Calculated properties

Crystal; Space group; Theory; Magnetic moment [μB per atom]
TiPtAu; P4/nmm; r2SCAN; 0.00